Simulation summary

formula	symmetry	system	functional	remark	isotropic hfcc a(³¹P) [MHz]	axial hyperfine parameter b of phosphorus-31 (with A∥ = a + 2b) [MHz]
zinc-blende InP	F-43m	P on In's site next to P on In's site, charge +1, spin 1/2, about C1 symmetry, nucleus: P with 1 P at 2.23 Å and 3 In at 2.59 to 2.64 Å, 4.1 Å from the atom with the most spin	DD-PBE0 on HSE06 geometries	this charge is never the stable one; the isotropic part lacks core polarization	87.0	19.5